First-principles data

Co6NbTa6 (R-3m) by MACE-MPA-0 (machine-learned potential) → polycrystalline shear modulus in the Voigt-Reuss-Hill approximation 81.79 GPa, polycrystalline Young's modulus (Hill) 219.4 GPa, second-order elastic constant C11 360.2 GPa, second-order elastic constant C12 160.0 GPa, second-order elastic constant C13 167.0 GPa, second-order elastic constant C33 368.2 GPa